DFT results

At the HSE06 on r2SCAN+rVV10 geometries level, polar orthorhombic Hf₀.₅Zr₀.₅O₂ with Ti substituting for 18.8% of the cations (fully relaxed Hf₁₃Zr₁₃Ti₆O₆₄ supercell, one special quasi-random structure) (remark: not checked against measurements) shows a calculated VBM–CBM gap (counting any defect levels) of 4.39 eV.

At the harmonic transition-state theory on RPBE//rev-vdW-DF2 level, Al(C₂H₅)₃I* + TiI₃* -> Al(C₂H₅)₂I* + Ti(C₂H₅)I₃* on Al-terminated Al₃Ti (110) (remark: the barrier may be too low, as DFT didn't follow the whole path) shows a log10(kf/s⁻¹) at 200 °C, per site at unit coverages of 2.4, a log10(kf/s⁻¹) at 300 °C, per site at unit coverages of 4.1, a log10(kf/s⁻¹) at 400 °C, per site at unit coverages of 5.2 and a log10(k_rev/s⁻¹) at 300 °C, per site at unit coverages of 4.7.